TaCu3 (P-6m2) by r2SCAN meta-GGA → V/N 13.6 Å3/atom
AuAsS₄ (C2/c, no. 15) by HSE06 hybrid DFT → calculated electronic band gap 1.73 eV